Calculated properties

gas-phase ion-pair formation e⁻ + Ti(C5Me5)(OMe) → Ti(C5Me5)⁺ + OCH3⁻ + e⁻ by ωB97M-V//ωB97X-D3(BJ) (remark: not checked against measurements) → thermochemical threshold energy at 0 K 8.59 eV